DFT results

compound & symmetry & case & functional & result & measured \\
\hline
AlNbZrC & P6$_3$mc, #186 & - & DFT (r2SCAN) & electrical resistivity at 300 K 22 uOhm cm & - \\
CaO & P63/mmc & +0.75% biaxial strain in the (0001) plane & DFT (r2SCAN) & static k value 13 & unstrained CaO (NaCl type, Fm-3m): static permittivity = 12 \\
AlIn$_2$YN$_4$ & Pm, #6 & - & DFT-LDA & computed smallest valence-to-conduction band gap at the same k-point 1.101 eV & - \\
In2PAs & P3m1 & -1.2% biaxial strain in the (0001) plane & DFT (PBEsol) & E$_{strained}$ − E$_{unstrained}$ 3.152 meV/atom; mean in-plane stress σ$_∥$ (positive = tensile) -1.601 GPa & - \\
Rh$_3$Co$_3$Nb$_2$ & Fmmm, #69 & - & DFT (r2SCAN) & mean atomic volume 13 Å³/atom & - \\
full-Heusler NbFe2Al & Fm-3m & +2% biaxial strain in the (110) plane, other dimensions held & LC-ωPBE & computed band gap 5.5 eV & - \\
InYK$_2$O$_4$ & P2/m, #10 & - & hybrid DFT (HSE06) & computed band gap 4.1 eV & - \\
Cu$_3$Ir$_2$Pt & P$\bar{6}$m2, #187 & +2.25% (0001) biaxial strain, out-of-plane dimension fixed & MACE-MPA-0 (machine-learned potential) & E$_{strained}$ − E$_{unstrained}$ 22.25 meV/atom; mean in-plane stress σ$_∥$ (positive = tensile) 10.87 GPa & - \\